Computed values

Compound & Symmetry & Case & Functional & Remark & Result \\
\hline
cubic CuZrF6 & - & - & MVS & - & spin polarisation near the Fermi level -100 %; largest spin moment on one atom 0.842 μB \\
tetragonal Mo5Co4Nb & P4/mmm & - & r2SCAN & - & spin polarisation near the Fermi level 8.73 %; largest spin moment on one atom 1.794 μB \\
trigonal Re2Nb2STe7 & P3m1 & - & r2SCAN+rVV10 & doubtful: the cells may be in different spin or electronic states, so their differences needn't come from the stated change & spin polarisation near the Fermi level 31.70 % \\
hexagonal Al3Co6Y2B & P-6m2 & uniaxially strained by -3% along [0001], zero transverse strain & r2SCAN & doubtful & spin polarisation near the Fermi level -45.30 %; energy relative to the unstrained cell 9.808 meV/atom; uniaxial stress, positive in tension -7.807 GPa \\
cubic HfTi2PbO6 & Fm-3m & P = 8 GPa & LAK & - & spin polarisation near the Fermi level 62.57 % \\
tetragonal VRb2Br5 & I4mm & uniaxially strained by -0.8% along [001] & PBEsol & - & spin polarisation near the Fermi level 100 %; largest spin moment on one atom 1.864 μB; energy relative to the unstrained cell 0.058 meV/atom; uniaxial stress, positive in tension -0.063 GPa \\
tetragonal Ni7Fe6Pt & P4/mmm & P = 3 GPa & BEEF-vdW & - & spin polarisation near the Fermi level -48.93 %; largest spin moment on one atom 2.683 μB \\
orthorhombic CuLa2N3 & Immm & - & PBEsol & doubtful & spin polarisation near the Fermi level -19.32 % \\
orthorhombic Pd2Ni6Ru & Immm & - & r2SCAN & - & spin polarisation near the Fermi level -61.53 % \\
trigonal AlCo3Mn2 & P-3m1 & - & PBEsol & - & spin polarisation near the Fermi level 76.37 %; largest spin moment on one atom 2.643 μB \\
WTi3O8 & Immm & -1.2% biaxial strain in the (001) plane & PBEsol & - & spin polarisation near the Fermi level 9.33 %; largest spin moment on one atom 0.217 μB \\
MnWP2 & P63/mmc & - & HSE06 & doubtful & spin polarisation near the Fermi level -35.69 % \\
orthorhombic Cu2Ag2EuBaGe4 & C222 & uniaxially strained by +2% along [001], zero transverse strain & r2SCAN & - & spin polarisation near the Fermi level 37.08 %; largest spin moment on one atom 6.838 μB; energy relative to the unstrained cell 2.695 meV/atom; uniaxial stress, positive in tension 2.056 GPa \\
tetragonal Ni4Sr2Si3 & I-4m2 & with the lattice vectors of Sr2Pt4Si3 & LDA & - & spin polarisation near the Fermi level -7.70 %; largest spin moment on one atom 0.239 μB \\
Mn3Co5Ni2 & P3m1 & on the lattice of Mn3Co5Pd2 & PBEsol & - & spin polarisation near the Fermi level -13.94 % \\
trigonal Sn2V2S7Se & P3m1 & P = 1 GPa & HSE06 & - & spin polarisation near the Fermi level 78.05 %; largest spin moment on one atom 1.298 μB \\
TiNi7 & P-6m2 & - & PBEsol & - & spin polarisation near the Fermi level -44.93 %; shear modulus (Hill average) 82.73 GPa; Young's modulus (Hill average) 220.7 GPa; elastic constant C11 340.7 GPa; elastic constant C12 174.3 GPa; elastic constant C13 143.0 GPa \\
tetragonal Ni3Mn2CoW6 & P4mm & - & PBEsol & - & spin polarisation near the Fermi level -8.56 % \\
orthorhombic Al6ZnMgEu2 & C222 & +3% biaxial (100) strain at constant perpendicular cell length & HSE06 & - & spin polarisation near the Fermi level -1.34 %; largest spin moment on one atom 6.994 μB; energy relative to the unstrained cell 16.63 meV/atom; mean in-plane stress, positive in tension 3.767 GPa \\
tetragonal Au9MnNb2 & P4/mmm & - & PBEsol & - & spin polarisation near the Fermi level -13.46 %; largest spin moment on one atom 4.264 μB \\
tetragonal FePd4Mg5 & P4/mmm & - & r2SCAN & - & spin polarisation near the Fermi level -21.63 %; largest spin moment on one atom 2.986 μB \\
AgNi2VS4 & P-42m & +2% biaxial strain in the (001) plane, other dimensions held & v2-sregTM & - & spin polarisation near the Fermi level -83.45 %; largest spin moment on one atom 0.655 μB \\
tetragonal Co4FeV3 & I4/mmm & - & PBEsol & doubtful & spin polarisation near the Fermi level -3.84 % \\
orthorhombic Au6Pd2Ru & Immm & - & GAM & - & spin polarisation near the Fermi level -61.17 % \\
orthorhombic V2CaS4 & Pnma & - & r2SCAN & - & spin polarisation near the Fermi level 99.96 %; largest spin moment on one atom 1.971 μB \\
trigonal CuLiNaF6 & P-31c & - & BLYP & - & spin polarisation near the Fermi level 80.47 %; largest spin moment on one atom 0.477 μB \\
Ca2CeIr & Cmcm & - & PBEsol & - & spin polarisation near the Fermi level 68.51 %; largest spin moment on one atom 0.630 μB \\
trigonal V3Si5C8 & P3m1 & with the lattice vectors of Nb3Si5C8 & PBEsol & doubtful: the cells may be in different spin or electronic states, so their differences needn't come from the stated change & spin polarisation near the Fermi level 13.84 % \\
Ce2FeRuSi2 & P-4m2 & - & PBEsol & - & spin polarisation near the Fermi level 32.41 %; largest spin moment on one atom 0.196 μB \\
tetragonal Ru5FeSi4 & P4/mmm & - & r2SCAN & not the ground state & spin polarisation near the Fermi level -5.90 %; shear modulus (Hill average) 105.5 GPa; Young's modulus (Hill average) 279.9 GPa; elastic constant C11 494.4 GPa; elastic constant C12 153.4 GPa; elastic constant C13 163.7 GPa \\
HoFe3Cu2 & P6/mmm & - & PBEsol & - & spin polarisation near the Fermi level -70.20 %; largest spin moment on one atom 3.608 μB \\
rhombohedral ReRbF6 & R-3m & - & rMGGAC & - & spin polarisation near the Fermi level 100 %; largest spin moment on one atom 1.640 μB \\